{"formula": "LaMn2P2", "sg": "I4/mmm", "xc": "r²SCAN", "shear modulus [GPa]": 39.9, "Young's modulus [GPa]": 102, "Poisson ratio": 0.28, "density [g/cm³]": 5.57, "hydrostatic bulk modulus [GPa]": 77.7, "universal anisotropy index": 0.36}
{"formula": "trigonal Am2NpO6", "sg": "#164", "xc": "r2SCAN+U", "sizes of spin moments (with spin-orbit coupling, Np) [μB]": 2.41, "sizes of spin moments (with spin-orbit coupling, Am) [μB]": 4.69, "sizes of spin moments (with spin-orbit coupling, O) [μB]": 0.10, "net spin moment (with spin-orbit coupling) [μB per formula unit]": 12.55}
{"formula": "tetragonal GaLaCa2N", "sg": "#123", "xc": "r²SCAN", "net moment [μB/atom]": 0.0}
{"formula": "CaPt4Zn4", "sg": "P42/nmc", "xc": "r²SCAN", "resistivity times mean free path along worst axis [×10⁻¹⁶ Ω m²]": 23.7}
{"formula": "tetragonal Ir5Sc2GeSi2", "sg": "#127", "xc": "r²SCAN", "plasma frequency [eV]": 4.62, "rms Fermi velocity [×10⁵ m/s]": 6.47, "resistivity times mean free path [×10⁻¹⁶ Ω m²]": 16.2, "lowest plasma frequency [eV]": 2.18, "highest plasma frequency [eV]": 7.38, "resistivity times mean free path along best axis [×10⁻¹⁶ Ω m²]": 6.55}
{"formula": "orthorhombic ZnCuRuMg", "sg": "#47", "xc": "r²SCAN", "states at the Fermi level per eV per atom of its element (Ru 4d)": 1.07, "states at the Fermi level per eV per atom of its element (Cu 3d)": 0.074, "states at the Fermi level per eV per atom of its element (Zn 3d)": 0.016}
{"formula": "monoclinic C15H11ClO2", "sg": "#4", "xc": "r2SCAN+rVV10", "hole mass (along a) [m_e]": 3.8, "hole mass (along b) [m_e]": 9.7}
{"formula": "YBi2TaO8", "sg": "Cmmm", "xc": "r²SCAN", "permittivity at 633 nm (ε1)": 5.1, "permittivity at 633 nm (ε2)": 0.16}
{"formula": "tetragonal AgSrO2", "sg": "#123", "xc": "r²SCAN", "plasma frequency [eV]": 4.52, "rms Fermi velocity [×10⁵ m/s]": 8.87, "resistivity times mean free path [×10⁻¹⁶ Ω m²]": 21.6, "lowest plasma frequency [eV]": 0.69, "highest plasma frequency [eV]": 5.52, "resistivity times mean free path along best axis [×10⁻¹⁶ Ω m²]": 14.5}
{"formula": "tetragonal Rh6RuMg", "sg": "#123", "xc": "r²SCAN", "energy of formation [eV/atom]": -0.1}
{"formula": "tetragonal Co4ScP2", "sg": "#136", "xc": "r2SCAN with spin–orbit coupling", "orbital moments (spins along c, Co) [μB]": 0.039, "orbital moments (spins along a, Co) [μB]": 0.038}
{"formula": "tetragonal calcium hafnium oxide", "sg": "#99", "xc": "HSE", "calculated least direct gap [eV]": 5.62, "calculated band gap with spin-orbit coupling [eV]": 5.17, "calculated least direct gap with spin-orbit coupling [eV]": 5.58}
{"formula": "YCrOTe2", "sg": "C2/m", "xc": "r²SCAN", "electrons per atom (filled shells, Y 4d)": 1.5, "band centre from the Fermi level (filled shells, Y 4d) [eV]": -4.47, "electrons per atom (filled shells, Cr 3d)": 4.7, "band centre from the Fermi level (filled shells, Cr 3d) [eV]": -2.46, "electrons per atom (filled shells, O 2p)": 4.9, "band centre from the Fermi level (filled shells, O 2p) [eV]": -5.15}
{"formula": "tetragonal AlRu3Ti2", "sg": "#123", "xc": "r²SCAN", "remark": "metallic, and in good metals electrons carry most of the heat", "electronic thermal conductivity by Wiedemann Franz at 300 K (PBEsol) [W/(m K)]": 75, "bulk over shear modulus": 2.03, "longitudinal sound speed [km/s]": 6.70, "transverse sound speed [km/s]": 3.65, "mean sound speed [km/s]": 4.07, "Debye temperature [K]": 503, "minimum lattice thermal conductivity [W/(m K)]": 1.3}
{"formula": "monoclinic AuTi4Si4", "sg": "#12", "xc": "r²SCAN", "states at Fermi level with spin-orbit coupling [per eV per atom]": 0.48}
{"formula": "monoclinic La4AsNSe2", "sg": "#10", "xc": "r2SCAN+rVV10", "wavelength (dip in reflectance) [nm]": 680, "reflectance (dip in reflectance) [%]": 10}